Calculated properties

With r²SCAN+U, we obtain for the (11-20) surface of SrBiFeTiO6 in R3 an adsorption energy for CO bound to a cationic metal or metalloid centre of -0.31 eV.
Calculations on the (112) surface of Mg8V5O16 in P1 with r²SCAN+U yield an adsorption energy for CO bound to a cationic metal or metalloid centre of -0.75 eV.
Calculations on the (31-2) surface of Mg4VO5 in C2/m (on: cation) with r²SCAN+U yield an adsorption energy for CO bound to a cationic metal or metalloid centre of -1.19 eV, an adsorption energy for H2O bound to a cationic metal or metalloid centre of -0.67 eV and an adsorption energy difference (CO minus H2O) at a metal or metalloid cation site of -0.52 eV.
With r²SCAN+U, we obtain for the (111) surface of CoTcAs2O6 in C2/c (on: cation) an adsorption energy for CO bound to a cationic metal or metalloid centre of -0.76 eV and an adsorption energy for H2O bound to a cationic metal or metalloid centre of -1.02 eV.